Task: estimate the r²SCAN result for CoNi4Al5 (P4/mmm).
Answer: volume 12 Å³ per atom